{"compound": "α-cristobalite SiO2(101) surface with 4.9 single silanol groups per nm²", "system": "F atom (in a molecule with no bond to the surface; bonded to Br) of intact adsorbed BrF3, at a coverage of 0.61/nm²", "method": "r²SCAN+rVV10", "bond length F-Br [Å]": 1.76, "height above the adsorbate-free surface's top heavy atom [Å]": 2.3}